Simulation summary

According to PW91, Pt substituting for Ag (site 3 of 4) in AuAg9In2 (P4/mmm) (11.1% Pt) has a D(E) averaged from about 0.4 eV below to about 0.4 eV above EF of 0.331 states/eV per atom.
According to GGA-PBE, Al substituting for Ge (4-fold site) in CaBe2Ge2 (Cmme) (1 in 12) has a D(E) averaged from about 0.4 eV below to about 0.4 eV above EF of 0.158 states/eV per atom.
According to r²SCAN, the WTiO4(100) surface (Pmma, No. 51) (5.9 Å film) has a D(E) averaged from about 0.2 eV below to about 0.2 eV above EF of 0.166 states/eV per atom.
According to GGA-PBE, AlB2P3 (Cmc2_1, No. 36) has a computed smallest direct gap of 1.244 eV.
According to rigid-ion Morse (force field), ordered Zr0.75Ti0.25O2 (I-42m, No. 121) (remark: doubtful) has a ΔE_mix vs. P42/nmc ZrO2 and P42/nmc TiO2 of 37.10 meV atom⁻¹.
According to r²SCAN, the (010) surface of Ti2CoCu (P21/m) (7.5 Å film) (remark: doubtful: it includes the strain energy of another functional's geometry) has a specific surface energy of 2.20 J/m^2.
According to r²SCAN, a neutral germanium vacancy defect (Vac_Ge) in phenacite-type Ge3N4 (42-atom cell) has a total magnetic moment per cell of 4 μB and a largest atomic spin magnetic moment of 0.650 μB.
According to GGA-PBE, MnCuIn4 (I422, No. 97) (remark: not the ground state) has a unit cell dimension a of 6.617 angstrom, a lattice parameter c of 5.644 angstrom, a ρ of 7.764 g/cm^3, a mean NN distance of 2.814 angstrom and a mean interatomic distance between copper and its 10 nearest neighbouring atoms of 2.816 angstrom.
According to PET-OMat-S (machine-learned potential), MnFe2Ni3 (P2/m) has a minimum optical phonon frequency ω_min at the Γ point (imaginary modes negative) of 113.0 cm^-1.
According to SevenNet-l3i5 (machine-learned potential), a neutral interstitial hydrogen atom (H_i) in Si2GeO6 (C2, No. 5) (36-atom cell, from the pure elements) has a formation enthalpy of 1.35 eV.
At the GGA-PBE level, the rutile-type SiO2(110) surface (15.0 Å film) shows a mean NN distance of 1.751 angstrom, a distance between the top and bottom atomic planes of the slab of 14.38 angstrom and a closest atom–atom distance of 1.680 angstrom.
At the GGA-PBEsol level, FeNi3B4 (Amm2, No. 38) shows a net spin moment of 0.11 Bohr magnetons per atom.